ωB97M-V/SMD//B3LYP-D4 with no outer waters run on [Ti(SO4)(H2O)5]⁺ cation in water, octahedral, doublet, ligand bound by 1 sulfuryl O; ligand, in any protonation state: sulfate finished: Ti–O (ligand sulfuryl) Wiberg bond order = 0.76, lowest Wiberg index between titanium and an aqua ligand = 0.33, largest Ti–water Wiberg bond order = 0.40